Simulation summary

| crystal | symmetry | case | theory | volume [Å³ per atom] |
|---|---|---|---|---|
| C40 WAl2 | - | at 6 GPa | SG4 | 14.6 |
| Mg12Ag2AlGa | Cmmm, no. 65 | (001) plane strained biaxially by -1% | PET-OMat-S (machine-learned potential) | 20.8 |
| Cd5Sn3 | P4/mmm, no. 123 | - | optB88-vdW | 25.9 |
| MoAlO2 | R-3m, no. 166 | - | PET-OMAD-S (machine-learned potential) | 10.8 |
| ScInTe2 | R-3m, no. 166 | - | r2SCAN+rVV10 | 30.1 |
| Hf4MnRh3 | P4/mmm | - | r2SCAN+rVV10+SOC | 16.6 |
| GeBi2Sb2Te7 | P-3m1 | -2.25% uniaxial strain along [11-20] | DFT-LDA | 30.8 |
| Cd2Hg4S5Se | P3m1, no. 156 | - | r²SCAN | 26.5 |
| NiZnAs | F-43m, no. 216 | - | HSE | 14.8 |
| Zr3TiO8 | I-42m | - | rigid-ion Morse (force field) | 11.2 |
| CH4N2S | Pmc21 | - | MACE-MPA-0+D3(BJ) (machine-learned potential) | 10.7 |
| Pd5AuCu8 | Amm2 | at 2.5 GPa | optB88-vdW | 13.4 |
| Al7InP8 | P-3m1 | - | GGA-PBEsol | 16.5 |
| MoCo3SiGe3 | P1, no. 1 | at 5 GPa | BEEF-vdW | 12.9 |
| SrCaIrGaO6 | Cm, no. 8 | [001] axis strained uniaxially by +1% | GGA-PBEsol | 11.6 |
| C10H4Bi2S2 | P2_1/c, no. 14 | - | r2SCAN+D3(BJ) | 14.2 |